DFT results

Compound, Symmetry, Method, Mean atomic volume [Å3/atom]
hexagonal TlPb₂, P6/mmm, r2SCAN, 31